First-principles data

With DFT-PBEsol, we obtain for ordered InP0.4As0.6 (No. 119) an E_form of -0.2 eV/atom.

Calculations on AgGd2Zn (110) (No. 123) (7.6 Å thick layer) with DFT-r2SCAN yield an electron work function of 3.4 eV.

With r²SCAN+rVV10, we obtain for AlCo2Ir (110) (No. 123) (3.7 Å thick layer) a calculated bandgap of 0.0 eV.

With DFT-HSE06, we obtain for a neutral arsenic-on-sulfur antisite defect (As_S) (next to 1 As and 2 Mn) in a sheet of AsMnS4 (periodic cell with 36 atoms) a DOS within ~0.4 eV of E_F of 0.156 states/eV per atom, a spin polarisation of the electronic states near the Fermi level of -18.42 %, a total magnetization of the cell of 13.81 μ_B and a highest spin moment of any atom of 3.340 μ_B.

With DFT-r2SCAN, we obtain for NiTi (No. 139) a DOS within ~0.4 eV of E_F of 1.040 states/eV per atom, a spin polarisation of the electronic states near the Fermi level of 5.89 % and a highest spin moment of any atom of 0.953 μ_B.

With DFT-r2SCAN, we obtain for WRu5Si4 (P4/mmm) an E_form of -0.5 eV/atom.

Calculations on NbPd4 (100) (No. 87) (12.5 Å thick layer) with DFT-r2SCAN yield an average nearest-neighbor distance of 2.697 Å, a film thickness measured between the outermost atomic centers of 11.77 Å and a closest atom–atom distance of 2.647 Å.

Calculations on Na2TiTeO6 (R-3) with MACE-MPA-0 (machine-learned potential) yield a bulk modulus B_0 of 138 GPa.

With r²SCAN+rVV10, we obtain for BaFeO6Te (No. 149) a highest spin moment of any atom of 3.408 μ_B.

Calculations on Al3MgZr12 (No. 123) with r²SCAN+rVV10 yield a DOS within ~0.4 eV of E_F of 0.840 states/eV per atom.

Calculations on ordered Ga0.5Al0.5Bi (110) (No. 122) (4.5 Å thick layer) with DFT-r2SCAN yield a calculated minimum direct band gap of 1.398 eV.

Calculations on ordered HgS0.5Se0.5 (110) (No. 122) (12.7 Å thick layer) with TASK yield an E_vac − E_CBM of 4.6 eV.